Simulation summary

WMoC (P3m1), uniaxial strain ε = -4.5% along [1-100] by PBEsol => electronic density of states near the Fermi level (within about 0.2 eV) 0.497 states/eV per atom, avg. Fermi velocity vF 6.585 10⁵ m/s, strain energy 35.15 meV per atom, tension-positive uniaxial stress -18.98 GPa